Simulation summary

gaseous MoCp2Me, name: bis(cyclopentadienyl)(methyl)molybdenum | binary-encounter-Bethe (BEB) theory on Hartree-Fock orbitals with an ωB97M-V threshold (remark: not checked against measurements; Hartree-Fock's electronic state may differ from DFT's) | total electron-impact ionization cross section at 50 eV: 29.1 Å² | total electron-impact ionization cross section at 70 eV: 30.5 Å² | total electron-impact ionization cross section at 100 eV: 29.5 Å² | total electron-impact ionization cross section at 200 eV: 23.3 Å² | total electron-impact ionization cross section at 500 eV: 13.6 Å² | total electron-impact ionization cross section at 1000 eV: 8.24 Å²
gaseous W(NtBu)(NMe2), name: (tert-butylimido)(dimethylamido)tungsten | binary-encounter-Bethe (BEB) theory on Hartree-Fock orbitals with an ωB97M-V threshold (remark: not checked against measurements; its ionization threshold is unsure; Hartree-Fock's electronic state may differ from DFT's; a ground state's spin is unsure) | total electron-impact ionization cross section at 50 eV: 24.0 Å² | total electron-impact ionization cross section at 70 eV: 25.4 Å² | total electron-impact ionization cross section at 100 eV: 24.7 Å² | total electron-impact ionization cross section at 200 eV: 19.7 Å² | total electron-impact ionization cross section at 500 eV: 11.5 Å² | total electron-impact ionization cross section at 1000 eV: 7.00 Å²
gaseous Ir(hfac)(C2H4)2, name: bis(ethylene)(hexafluoroacetylacetonato)iridium | binary-encounter-Bethe (BEB) theory on Hartree-Fock orbitals with an ωB97M-V threshold (remark: not checked against measurements; Hartree-Fock's electronic state may differ from DFT's) | total electron-impact ionization cross section at 50 eV: 26.5 Å² | total electron-impact ionization cross section at 70 eV: 29.8 Å² | total electron-impact ionization cross section at 100 eV: 30.6 Å² | total electron-impact ionization cross section at 200 eV: 26.3 Å² | total electron-impact ionization cross section at 500 eV: 16.5 Å² | total electron-impact ionization cross section at 1000 eV: 10.3 Å²
gaseous W(CO)4(NH3), name: amminetetracarbonyltungsten | binary-encounter-Bethe (BEB) theory on Hartree-Fock orbitals with an ωB97M-V threshold (remark: not checked against measurements; Hartree-Fock's electronic state may differ from DFT's) | total electron-impact ionization cross section at 50 eV: 17.8 Å² | total electron-impact ionization cross section at 70 eV: 19.3 Å² | total electron-impact ionization cross section at 100 eV: 19.3 Å² | total electron-impact ionization cross section at 200 eV: 16.1 Å² | total electron-impact ionization cross section at 500 eV: 9.81 Å² | total electron-impact ionization cross section at 1000 eV: 6.05 Å²
gaseous TiMe, name: methyltitanium | binary-encounter-Bethe (BEB) theory on Hartree-Fock orbitals with an ωB97M-V threshold (remark: not checked against measurements; Hartree-Fock's electronic state may differ from DFT's) | total electron-impact ionization cross section at 50 eV: 8.03 Å² | total electron-impact ionization cross section at 70 eV: 8.03 Å² | total electron-impact ionization cross section at 100 eV: 7.55 Å² | total electron-impact ionization cross section at 200 eV: 5.81 Å² | total electron-impact ionization cross section at 500 eV: 3.38 Å² | total electron-impact ionization cross section at 1000 eV: 2.05 Å²
gaseous RuCpEt(CO), name: carbonyl(cyclopentadienyl)(ethyl)ruthenium | binary-encounter-Bethe (BEB) theory on Hartree-Fock orbitals with an ωB97M-V threshold (remark: not checked against measurements; Hartree-Fock's electronic state may differ from DFT's) | total electron-impact ionization cross section at 50 eV: 22.4 Å² | total electron-impact ionization cross section at 70 eV: 23.9 Å² | total electron-impact ionization cross section at 100 eV: 23.6 Å² | total electron-impact ionization cross section at 200 eV: 19.1 Å² | total electron-impact ionization cross section at 500 eV: 11.4 Å² | total electron-impact ionization cross section at 1000 eV: 6.94 Å²
gaseous Ru(NMe2), name: (dimethylamido)ruthenium | binary-encounter-Bethe (BEB) theory on Hartree-Fock orbitals with an ωB97M-V threshold (remark: not checked against measurements; its ionization threshold is unsure; Hartree-Fock's electronic state may differ from DFT's) | total electron-impact ionization cross section at 50 eV: 14.3 Å² | total electron-impact ionization cross section at 70 eV: 14.9 Å² | total electron-impact ionization cross section at 100 eV: 14.5 Å² | total electron-impact ionization cross section at 200 eV: 11.5 Å² | total electron-impact ionization cross section at 500 eV: 6.83 Å² | total electron-impact ionization cross section at 1000 eV: 4.15 Å²
gaseous Rh(CO)3, name: tricarbonylrhodium | binary-encounter-Bethe (BEB) theory on Hartree-Fock orbitals with an ωB97M-V threshold (remark: not checked against measurements; Hartree-Fock's electronic state may differ from DFT's) | total electron-impact ionization cross section at 50 eV: 11.2 Å² | total electron-impact ionization cross section at 70 eV: 12.5 Å² | total electron-impact ionization cross section at 100 eV: 12.8 Å² | total electron-impact ionization cross section at 200 eV: 11.0 Å² | total electron-impact ionization cross section at 500 eV: 6.91 Å² | total electron-impact ionization cross section at 1000 eV: 4.30 Å²
gaseous Hf(OEt)3, name: triethoxohafnium | binary-encounter-Bethe (BEB) theory on Hartree-Fock orbitals with an ωB97M-V threshold (remark: not checked against measurements; Hartree-Fock's electronic state may differ from DFT's) | total electron-impact ionization cross section at 50 eV: 22.8 Å² | total electron-impact ionization cross section at 70 eV: 24.6 Å² | total electron-impact ionization cross section at 100 eV: 24.4 Å² | total electron-impact ionization cross section at 200 eV: 19.8 Å² | total electron-impact ionization cross section at 500 eV: 11.9 Å² | total electron-impact ionization cross section at 1000 eV: 7.25 Å²
gaseous Mo(PhEt)(CO), name: carbonyl(ethylbenzene)molybdenum | binary-encounter-Bethe (BEB) theory on Hartree-Fock orbitals with an ωB97M-V threshold (remark: not checked against measurements; Hartree-Fock's electronic state may differ from DFT's) | total electron-impact ionization cross section at 50 eV: 26.4 Å² | total electron-impact ionization cross section at 70 eV: 27.7 Å² | total electron-impact ionization cross section at 100 eV: 26.9 Å² | total electron-impact ionization cross section at 200 eV: 21.3 Å² | total electron-impact ionization cross section at 500 eV: 12.5 Å² | total electron-impact ionization cross section at 1000 eV: 7.61 Å²
gaseous Mo(NtBu)2(OH), name: bis(tert-butylimido)(hydroxo)molybdenum | binary-encounter-Bethe (BEB) theory on Hartree-Fock orbitals with an ωB97M-V threshold (remark: not checked against measurements; Hartree-Fock's electronic state may differ from DFT's) | total electron-impact ionization cross section at 50 eV: 28.0 Å² | total electron-impact ionization cross section at 70 eV: 30.2 Å² | total electron-impact ionization cross section at 100 eV: 29.8 Å² | total electron-impact ionization cross section at 200 eV: 24.1 Å² | total electron-impact ionization cross section at 500 eV: 14.3 Å² | total electron-impact ionization cross section at 1000 eV: 8.73 Å²
gaseous Mo(NCMe)2, name: bis(acetonitrile)molybdenum | binary-encounter-Bethe (BEB) theory on Hartree-Fock orbitals with an ωB97M-V threshold (remark: not checked against measurements; Hartree-Fock's electronic state may differ from DFT's) | total electron-impact ionization cross section at 50 eV: 20.7 Å² | total electron-impact ionization cross section at 70 eV: 20.8 Å² | total electron-impact ionization cross section at 100 eV: 19.6 Å² | total electron-impact ionization cross section at 200 eV: 15.1 Å² | total electron-impact ionization cross section at 500 eV: 8.78 Å² | total electron-impact ionization cross section at 1000 eV: 5.30 Å²